DFT results

bare Rh(111), C atom (bonded to 3 H and Al, and to Rh of the surface; one of 2 alike) of intact adsorbed AlHMe2, coverage 1.01 per nm²
functional: r2SCAN ΔSCF on r2SCAN+rVV10 geometries
remark: not checked against measurements; at best metastable, as a reacted form is lower
core-level C 1s binding-energy shift (relative to C bonded to 3 H and Al in gaseous AlHMe2, after adding the adsorbate-free surface's work function): -0.89 eV
initial-state part of the C 1s shift (relative to C bonded to 3 H and Al in gaseous AlHMe2, after adding the adsorbate-free surface's work function): 2.22 eV
final-state (screening) part of the C 1s shift (relative to C bonded to 3 H and Al in gaseous AlHMe2, after adding the adsorbate-free surface's work function): -3.11 eV

Si$_{0.5}$Ge$_{0.5}$(001) 2×1, Cl-covered, strained to Si, −2.0%, reaction H(g) + Cl* → HCl(g) (abstraction by a radical) at a surface Si atom, 2.36 nm² slab cell
functional: r2SCAN+rVV10
remark: this method missed its lab check on barriers; one random arrangement of the alloy
E$_{a}$ from the adsorbed state: 0.23 eV
transition state energy with respect to the isolated reactants: 0.18 eV
reverse barrier height with respect to the products in their adsorbed state: 0.81 eV
overall kinetic barrier for reaction and desorption (largest cumulative climb between any state and a later one): 0.26 eV

H interstitial near the Al$_{2}$O$_{3}$/GaN(0001) interface, 3.7 Å inside the amorphous Al$_{2}$O$_{3}$ from interface 1, where it meets the Ga face (0001) of GaN, charge +1 geometry bonded to 1 O, charge -1 geometry bonded to 2 Al
functional: r2SCAN
remark: one site in one model; a metastable level in HSE06; the same calculation in HSE06 missed its lab check
trap energy E$_{T}$ − E$_{V}$ for the 0/-1 transition, with respect to the GaN valence band: 0.54 eV

HF/Ir(111), clean surface, adsorbed without dissociation, 0.98/nm²
functional: r2SCAN+rVV10
d$_{min}$(F_ads···Ir_surf), nonbonded: 2.73 angstrom
largest change in fluorine-hydrogen bond length on adsorption: 0.012 angstrom

pristine rutile SnO$_{2}$(110), top Sn atom (originally bonded to 5 O) carrying 4 acac (the surface has 4 H on its O atoms), lateral cell area of 1.29 nm²
functional: r2SCAN+rVV10
remark: a state may be metastable; crowded by its periodic images; sensitive to the slab's thickness
Sn Bader charge: 2.68 e
total Bader charge on the ligands: -2.67 e
displacement of the Sn atom toward the vacuum: 3.60 angstrom
shortest Sn-surface bond distance, d$_{min}$: 2.02 angstrom
number of bonds anchoring the tin atom to the surface that remain: 1

α-cristobalite SiO2(101) with 4.9 single silanols per nm², C atom (in C6H17HfN2O; bonded to 3 H and N; 3.9 Å above the adsorbate-free surface's top heavy atom) of the adsorbed product of the step O-Hf(NEtMe)3* + H2O → O-Hf(NEtMe)2(OH)* + HNEtMe (earlier: Hf(NEtMe)4 binds at O-H and loses NEtMe as HNEtMe), coverage 0.61 per nm²
functional: r2SCAN ΔSCF on r2SCAN+rVV10 geometries
remark: not checked against measurements; the product may have lower forms
C 1s binding energy shift vs. C bound to 3 H and N in gaseous TEMAH: -0.11 eV
initial-state C 1s CLS (ref. C bound to 3 H and N in TEMAH gas): 0.22 eV
C 1s BE shift due to core-hole screening, relative to C coordinated by 3 H and N in gas-phase TEMAH: -0.33 eV

hexagonal gallium mononitride, vacancy on the N sublattice neighboring B replacing Ga (V$_{N}$–B$_{Ga}$), charge +1, atom: N with 1 B at 1.53 Å and 3 Ga at 2.03 to 2.04 Å, 1.5 Å from the defect
functional: PBEsol ΔSCF on r2SCAN geometries
remark: such values missed their lab check
ΔBE(N 1s) vs. defect-free bulk: 0.85 eV

gaseous Zr(SiCl3)Cl3, name: trichloro(trichlorosilyl)zirconium
functional: ωB97M-V without VV10//ωB97X-D3(BJ)
permanent electric dipole moment: 2.13 D

amorphous In-Ga-Zn-O (In:Ga:Zn = 1:3:2), O atom (neighbours Ga at 1.84 Å (which has 3 O), Ga at 1.89 Å (4 O), Zn at 2.01 Å (4 O); 1.87 Å from the defect) at an O vacancy holding one H (charge -1; as H on metal; the missing O was bonded to 3 Ga; nearest metals Ga at 1.4 Å, In at 2.1 Å, Zn at 2.4 Å, Ga at 3.3 Å and Ga at 3.4 Å)
functional: LAK ΔSCF on r2SCAN geometries
remark: not checked against measurements; a learned potential made the glass; metals trap two of the electrons, and in HSE06 such forms are almost never as stable as charge +1; without the cell's charged background, about 0.2 eV higher per unit of positive charge
O 1s core-level shift (CLS) from the mean O binding energy in the pristine film: -0.53 eV

Si-site-doped SiGe (F-43m) with 3.7×10²⁰ Sb atoms per cm³ (1.56% of that sublattice), ordered alloy, neutral dopants in a periodic supercell, undoped r2SCAN lattice parameters, without SOC
functional: r2SCAN
remark: not checked against measurements
number of free electrons donated by each dopant atom: 1

polar orthorhombic (Pca21) ZrO2 with Be on 3.12% of the cation sites and compensating vacancies on 1.56% of the O sites, stress-free, one quasi-random Zr31BeO63 cell
functional: PBEsol
remark: not checked against measurements
average ion-clamped dielectric constant ε$_{∞}$: 5.41

amorphous In-Ga-Zn oxide (In:Ga:Zn = 1:1:2), O atom (bonded to 2 In and 2 Zn at 2.03 to 2.21 Å), defect-free, quenched sample 1
functional: r2SCAN with semicore states
remark: such values missed their lab check; a learned potential made the glass
¹⁷O quadrupolar coupling constant C_Q: 4.47 MHz

Ru(0001), with a quarter layer of O in hcp hollows (2×2), surface Ru atom (bonded to H, O and 9 Ru, and to N of the adsorbate; 0.9 Å below the adsorbate-free surface's top heavy atom) beside the adsorbed product of the step NH3 → NH2* + H* (NH3 dissociates at a bond to H), coverage 0.99 per nm²
functional: RPBE ΔSCF on r2SCAN+rVV10 geometries
remark: the product may have lower forms
Ru 3d5/2 core-level binding energy relative to E$_{F}$ (calibrated against one experimental peak): 280.21 eV
ΔBE(Ru 3d5/2) vs. the substrate peak: 0.22 eV

amorphous SiOₓ with x = 1.5
functional: DD-PBE0 on r2SCAN+rVV10 cells
remark: the glass is a bond-switching model
calculated band gap measured between the tail-state edges: 5.84 eV

bare α-Al2O3(0001), surface Al atom (bonded to 3 O, and to I of the adsorbate; 0.3 Å above the adsorbate-free surface's top heavy atom) beside intact adsorbed SiH2I2, coverage 0.73 per nm²
functional: r2SCAN+rVV10
remark: at best metastable, as a reacted form is lower
length of the shortest aluminum–oxygen bond: 1.71 angstrom
maximum Al–O bond length: 1.72 angstrom
aluminum–iodine bond distance to the adsorbate: 2.90 angstrom

Cu_3 cluster on the clean TaC(100) surface, lowest-energy geometry found, no chemical reaction with the support
functional: r2SCAN+rVV10
remark: this method missed its lab check
energy gain per atom on clustering of isolated adatoms (positive if clustering is favourable): 0.69 eV
energy required to detach a single atom from the cluster onto the bare surface as an isolated adatom: 0.93 eV
formation energy per metal atom (reference: bulk metal): 0.90 eV
E$_{b}$/n relative to isolated gas-phase atoms (positive = bound): 3.24 eV

gaseous CH2CN⁻, singlet, anion of: cyanomethyl radical
functional: ωB97X-D3(BJ)
zero-point energy: 0.833 eV
lowest harmonic vibrational frequency: 305 cm^-1
highest harmonic frequency: 3215 cm^-1

rutile TiO$_{2}$/ZrO$_{2}$ (001) superlattice, 3 and 3 cation planes in turn, stress-free, space group Amm2, the ideal rutile cell's axes a ≤ b, single domain at 0 K and fixed strain
functional: r2SCAN+rVV10 with PBEsol's Born charges and ε∞
remark: this method missed its lab check; the cell is polar, so this may be a frozen ferroelectric's response; undoped rutile TiO2 comes out much too soft
smallest principal value of the zero-frequency dielectric tensor: 48.1
second-largest eigenvalue of the total (electronic + ionic) dielectric tensor: 78.5
largest principal component of the total (electronic + ionic) static dielectric tensor: 550

the gas-phase ion-pair formation e⁻ + PHBr → PH⁺ + Br⁻ + e⁻
functional: B2GP-PLYP-D3(BJ)//ωB97X-D3(BJ)
remark: not checked against measurements
E$_{th}$ (thermochemical, 0 K): 9.50 eV

Sc–I pair (neutral atoms, isolated), zero of energy at infinitely separated atoms, lowest electronic state obtained
functional: scalar-relativistic Hartree-Fock
remark: not checked against measurements
E$_{int}$ at R = 1.2 Å: 90.17 eV
E$_{int}$ at R = 1.3 Å: 63.23 eV
E$_{int}$ at R = 1.4 Å: 44.75 eV
E$_{int}$ at R = 1.5 Å: 31.50 eV
E$_{int}$ at R = 1.6 Å: 21.95 eV
E$_{int}$ at R = 1.8 Å: 9.650 eV

gas-phase electron-impact dissociative ionization TeBr(NH$_{2}$) + e⁻ → NH$_{2}$⁺ + TeBr + 2e⁻
functional: CCSD(T)//ωB97X-D3(BJ)
remark: not checked against measurements
E$_{th}$ (thermochemical, 0 K): 13.42 eV

gas-phase dissociative electron attachment e⁻ + HfCp2Me2 → HfCpMe2⁻ + Cp
functional: PBE0-D3(BJ)//ωB97X-D3(BJ)
remark: not checked against measurements
E$_{th}$ (thermochemical, 0 K): 4.11 eV

Ga single atom on defective free-standing 1H-WS$_{2}$ monolayer with a four-atom vacancy (1 W + 3 neighbouring S) cut from the upper side, as adsorbed, incident from above
functional: r2SCAN+rVV10
QTAIM charge of Ga: 0.45 e
Ga magnetic moment (Hirshfeld): 0.04 μ_B
total spin moment M$_{tot}$: 1 μ_B
nearest-neighbor Ga–W distance: 3.03 angstrom

amorphous In-Ga-Zn-O (In:Ga:Zn = 3:1:2), O atom (bonded to 2 In and 1 Zn; 3.91 Å from the defect) at interstitial H (charge +1; as a hydroxyl; nearest metals In at 2.6 Å, In at 2.6 Å, In at 2.7 Å, Ga at 2.8 Å and Ga at 2.9 Å)
functional: HSE06 on r2SCAN geometries
remark: such values missed their lab check; a learned potential made the glass; the sign means little, as η is near 1
¹⁷O quadrupolar coupling constant C_Q: -4.95 MHz

a-Si$_{3}$N$_{4}$ with 4.3 NH$_{2}$/nm² and 4.3 NH/nm², reaction N-H* + Ru(tmm)(CO)3 → N-Ru(CO)3(tmm·H)* (Ru(tmm)(CO)3 = tricarbonyl(trimethylenemethane)ruthenium) at a full inhibitor layer of dichlorodimethylsilane (bound by SiMe2Cl2 + H* → SiC2H6Cl* + HCl; 2.6 per nm²), lateral cell area: 1.16 nm²
functional: optB88-vdW//r2SCAN+rVV10
remark: not checked against measurements; its edge-sharing tetrahedra may be unusually reactive; one patch of a glass that a learned potential made; the slab has a lower form
ΔE$_{rxn}$ (separated reactants → adsorbed products): 1.89 eV

Si$_{2}$N$_{2}$O in non-crystalline form, one H2O molecule, solute at rest in its lowest-energy site in one amorphous cell, centred 2.23 Å from the nearest atom of the solute-free host, minimum solute–host separation r(H–N) = 1.69 Å
functional: r2SCAN+rVV10
remark: a learned potential made the glass; for the intact gas, which may also react with the glass
highest harmonic frequency of the guest (host atoms fixed): 3540 cm^-1
2nd highest harmonic frequency of the guest (host atoms fixed): 2920 cm^-1
3rd highest harmonic normal-mode frequency of the gas species with the glass network fixed: 1550 cm^-1
harmonic vibrational frequency of the guest's 4th highest mode with the glass atoms frozen: 900 cm^-1
harmonic vibrational frequency of the guest's 5th highest mode with the glass atoms frozen: 790 cm^-1
harmonic vibrational frequency of the guest's 6th highest mode with the glass atoms frozen: 560 cm^-1

loss of one Cl atom from adsorbed SiClCH3 to the surface, forming SiCH3* and Cl*, on Si-terminated CoSi2(111)
functional: r2SCAN+rVV10//rev-vdW-DF2
remark: the same calculation in rev-vdW-DF2 missed its lab check
activation energy from the adsorbed reactant: 0.69 eV

aluminium antimonide (space group F$\bar{4}$3m), N interstitial (N$_{i}$)
functional: HSE06
remark: a lower state may be missing; spin-orbit coupling matters here, and is left out; a charge may not be stable; this method missed its lab check
(+/0) level relative to the valence band maximum: 0.04 eV
(+/0) level's depth below the conduction band minimum: 1.72 eV

reaction Si(OH)$_{3}$-SiH$_{3}$ + HF (Si-Si cleavage, aqueous, Si cluster model), 2 added explicit waters, c(etchant) = 1 mol/L, along the associative path
functional: ωB97M-V/C-PCM//B3LYP-D4
remark: this method missed its lab check
G(reactant complex) − G(separated reactants) at 25 °C: 23.0 kJ mol⁻¹
free energy of activation from the separated reactants to the first transition state at 25 °C (Si–F bond formation with 2 hydrogen transfers): 70.4 kJ mol⁻¹
free energy ΔG of the reaction intermediate referenced to infinitely separated reactants (adduct, 25 °C): 60.2 kJ mol⁻¹
G$_{rel}$ of TS2 (Si–Si scission + 2 H transfers, 25 °C, zero at isolated reactants): 96.6 kJ mol⁻¹
relative Gibbs energy of the post-reaction complex (25 °C, separated reactants as zero): -117.4 kJ mol⁻¹

GaP (space group F-43m), N on P's site at the intrinsic stacking fault on (111), charge 0
functional: r2SCAN (VASP)
defect relaxation volume away from the fault, in the bulk-like region: -21.9 Å^3

a free-standing (001) film of 6 cation layers cut from polar orthorhombic (Pca21) HfO2, polar axis c, with 1 NH3 taken up on each face per 26 Å² cell, faces named by its polarization as cut
functional: one-shot HSE06 on r2SCAN+rVV10 orbitals and geometries
remark: not checked against measurements
bulk energy of the parent phase with respect to monoclinic P21/c bulk: 71.9 meV per cation

TiN(001)/amorphous HfO$_{2}$/TiN(001) with an excess of 5.2 O atoms nm⁻², Hf atom (bonded to 6 O at 2.05 to 2.19 Å; 3.0 Å from the defect's centre; 2.9 Å into the amorphous HfO2 from the electrode's outer plane) at an N vacancy (in the electrode's outer plane) in a stack
functional: PBEsol ΔSCF on r2SCAN geometries
remark: atoms' shifts narrowly missed their lab check; one small model of the interface; the stack has a lower, rebuilt form; atoms move off their sites; the frozen core made Hf's shifts 21% too large in test molecules
Hf 4f chemical shift relative to the same atom in the absence of the defect: -0.04 eV
initial-state contribution to the Hf 4f core-level shift relative to the same atom without the defect: 0.00 eV
core-hole screening contribution to the Hf 4f shift with respect to the same atom in the absence of the defect: -0.04 eV